Q: What does PBEsol at r²SCAN's lattice give for H at an interstitial site next to Si on the C site (H$_{\mathrm{i}}$–Si$_{\mathrm{C}}$) in 4H-SiC (4H polytype, charge +1, Cs symmetry)?
A: The bond length H-Si (the shortest at the defect) is 1.507 Å.

Q: What does HSE06 at r²SCAN's lattice give for H at an interstitial site next to F at the O position (H$_{\mathrm{i}}$–F$_{\mathrm{O}}$) in sinoite (Si$_{2}$N$_{2}$O) (charge -2, C1 symmetry) (remark: the structure may be metastable in r2SCAN)?
A: The bond length H-Si (at the defect) is 1.560 Å and the bond length F-Si (at the defect) is 1.738 Å.

Q: What does HSE06 at r²SCAN's lattice give for S on Si's site next to interstitial H in diamond cubic Si (Fd-3m) (charge +1, C3v symmetry)?
A: The bond length H-Si (at the defect, 64-site cell, one k-point) is 1.522 Å and the mean distance from S to 3 Si neighbours (for the defect's S, 64-site cell, one k-point) is 2.323 Å.

Task: estimate the DFT-r2SCAN result for F on O's site next to interstitial H in ZrSiO4 (I41/amd) (charge -1, C1 symmetry).
Answer: bond length H-Si (at the defect) 1.464 Å, bond length F-Si (at the defect) 1.979 Å and net spin moment 1 μB